Simulation summary

Calculations on HgMgTe$_{2}$ (space group P$\bar{4}$m2, #115) with r2SCAN+rVV10 yield an average volume per atom of 34.0 Å³ per atom. With r2SCAN+rVV10, we obtain for ZnNi$_{8}$ (space group P$\bar{3}$1m, #162) an incompressibility of 210 GPa. Calculations on a neutral missing Al atom (v$_{\mathrm{Al}}$) in RuAlO$_{4}$ (space group P2$_{1}$/c, #14) with r2SCAN yield a total magnetic moment change ΔM upon vacancy formation of 0.00 μ_B. With HSE06, we obtain for K$_{3}$SbSeS$_{3}$ (space group R3c, #161) a calculated E$_{g}$^dir of 3.18 eV and a calculated E$_{g}$^SOC of 3.13 eV. Calculations on the (011) surface of PbZr$_{3}$C (space group Cmcm, #63) with r2SCAN yield a WF of 3.61 eV. Calculations on Ag3GeO4 (space group C2) with r2SCAN yield a largest atomic magnetic moment of 0.24 μ_B, a J$_{s}$ of 0.10 T, a magnitude of the spin polarization at the Fermi level of 72 % and an energy by which FM order is favored over the best competing order of 4 meV per magnetic atom. Calculations on BiYCaSe$_{4}$ (space group P2/m, #10) with HSEsol yield a calculated band gap of 1.56 eV. Calculations on ReNbSi (space group Pnma, #62) (spin-paired calculation) with r2SCAN yield an average volume per atom of 15.2 Å³ per atom. With r2SCAN+rVV10, we obtain for BaPd2Zn2 (space group I4/mmm) a net magnetic moment μ of 0.00 μB per atom. Calculations on HfNb5C6 (space group C2/m) with RPBE yield a DFT-RPBE adsorption energy E$_{ads}$ of O of 0.095 eV. With G₀W₀@r2SCAN, before the exciton, we obtain for PbMgF6 (space group R-3) a calculated QP gap E$_{g}$ (G₀W₀, no e–h interaction) of 7.48 eV. With r2SCAN, we obtain for Ni2Ga (space group P63/mmc) an enthalpy of formation of -0.30 eV/atom.